{"compound": "3C-SiC", "space_group": "F-43m", "system": "interstitial N, 3C polytype, charge -1, C1 symmetry", "method": "PBEsol at r2SCAN's lattice", "bond length N-C (at the defect) [Å]": 1.420}